Within optB88-vdW//r²SCAN+rVV10, the reaction Ru(tmm)(CO)3 → Ru(tmm)(CO)2* + CO* (Ru(tmm)(CO)3 = tricarbonyl(trimethylenemethane)ruthenium) at a full inhibitor layer of aniline (bound by aniline → C6H6N* + H*; 4.5 per nm²) on bare C54 TiSi₂(001) surface (1.57 nm² cell) (remark: not checked against measurements; from a constrained structure, not a true saddle; the inhibitors move aside, over an unknown barrier; the slab has a lower form) is found to have an apparent barrier (transition state vs. separated reactants) of 4.38 eV, a reaction barrier from the adsorbed state of 4.90 eV and a ΔETS = ETS(with inhibitor) − ETS(without inhibitor), best site on each surface of 6.56 eV. The reaction benzaldehyde → C7H6O(CH3)* (in which the surface's Si-C bond parts, with what it took from the surface in brackets) on methylated a-SiO₂ representing SiOCH, with surface densities of 2.8 nm⁻² for Si-CH₃ and 1.4 nm⁻² for OH (1.45 nm² cell) was studied in rev-vdW-DF2//r²SCAN+rVV10 (remark: r2SCAN+rVV10 missed its lab check on barriers; one patch of a glass that a learned potential made; the slab may have a lower form), where its apparent barrier (transition state vs. separated reactants) equals 2.06 eV. The reaction O-H* + MoOF4 → O-MoOF3* + HF at a full inhibitor layer of bis(dimethylamino)dimethylsilane (bound by SiMe2(NMe2)2 + H* → SiC4H12N* + C2H7N; 1.8 per nm²) on non-crystalline Al₂O₃ with 7.2 surface OH groups per square nanometer (1.11 nm² cell) was studied in optB88-vdW//r²SCAN+rVV10 (remark: not checked against measurements; a higher saddle may lie on the way; one patch of a glass that a learned potential made; the slab has a lower form), where its apparent barrier (transition state vs. separated reactants) equals -0.93 eV, its reaction barrier from the adsorbed state equals 0.41 eV and its ΔETS = ETS(with inhibitor) − ETS(without inhibitor), best site on each surface equals 0.28 eV. The reaction [C5H14NSi]* + Hf(NEtMe)4 → NEtMe* + [C5H14NSi]Hf(NEtMe)3* (Hf(NEtMe)4 = tetrakis(ethylmethylamido)hafnium) at a full inhibitor layer of (dimethylamino)trimethylsilane (bound by SiMe3(NMe2) → SiC5H14N* + ½ H2; 1.9 per nm²) on bare Ru(0001) (1.57 nm² cell) was studied in rev-vdW-DF2//r²SCAN+rVV10 (remark: not checked against measurements; from a constrained structure, not a true saddle), where its apparent barrier (transition state vs. separated reactants) equals 2.40 eV and its reaction barrier from the adsorbed state equals 3.01 eV. The reaction O-H* + HfCp2Me2 → O-Hf(C5H5)2Me* + CH4 (HfCp2Me2 = bis(cyclopentadienyl)dimethylhafnium) at a full inhibitor layer of (dimethylamino)trimethylsilane (bound by SiMe3(NMe2) + H* → SiC3H9* + C2H7N; 2.5 per nm²) on non-crystalline HfO₂ with 6.7 surface OH groups per square nanometer (1.19 nm² cell) was studied in ωB97M-V//r²SCAN+rVV10 (remark: not checked against measurements; one patch of a glass that a learned potential made), where its apparent barrier (transition state vs. separated reactants) equals 1.38 eV, its reaction barrier from the adsorbed state equals 2.28 eV, its ΔETS = ETS(with inhibitor) − ETS(without inhibitor), best site on each surface equals 1.72 eV, its ΔE_rxn (separated reactants → adsorbed products) equals -0.87 eV and its reaction energy including product desorption, relative to the separated reactants equals -0.70 eV. The reaction Ru(tmm)(CO)3 → C7H5O3Ru* + H* (by C-H scission; Ru(tmm)(CO)3 = tricarbonyl(trimethylenemethane)ruthenium) at a full inhibitor layer of butanethiol (bound by BuSH → C4H9S* + ½ H2; 5.9 per nm²), less one molecule per cell, on clean molybdenum (110) surface (1.54 nm² cell) was studied in r²SCAN+rVV10 (remark: not checked against measurements; an unconfirmed saddle), where its apparent barrier (transition state vs. separated reactants) equals 0.54 eV, its reaction barrier from the adsorbed state equals 0.88 eV and its ΔETS = ETS(with inhibitor) − ETS(without inhibitor), best site on each surface equals 5.72 eV. The reaction [C5H7O2]* + Hf(MeCp)2Me(OMe) → Me* + [C5H7O2]Hf(MeCp)2(OMe) (Hf(MeCp)2Me(OMe) = methoxo(methyl)bis(methylcyclopentadienyl)hafnium) at a full inhibitor layer of acetylacetone (enol) (bound by Hacac + NH2* → C5H7O2* + NH3; 3.4 per nm²), less one molecule per cell, on amorphous Si₃N₄ with 4.3 NH₂ and 4.3 NH per 100 Å² of surface (1.16 nm² cell) was studied in optB88-vdW//r²SCAN+rVV10 (remark: not checked against measurements; a higher saddle may lie on the way; an unconfirmed saddle; its edge-sharing tetrahedra may be unusually reactive; one patch of a glass that a learned potential made; the slab has a lower form), where its apparent barrier (transition state vs. separated reactants) equals 2.21 eV and its reaction barrier from the adsorbed state equals 3.41 eV. The reaction BuPO3H2 → O2P(OH)Bu* + H* (by O-H scission; BuPO3H2 = butylphosphonic acid) on hydroxylated monoclinic ZrO₂(1̄11) with 4.5 bridging OH nm⁻² (1.33 nm² cell) was studied in HSE06-D3(BJ)//r²SCAN+rVV10 (remark: r2SCAN+rVV10 missed its lab check on barriers; a lower path may exist), where its apparent barrier (transition state vs. separated reactants) equals -2.69 eV.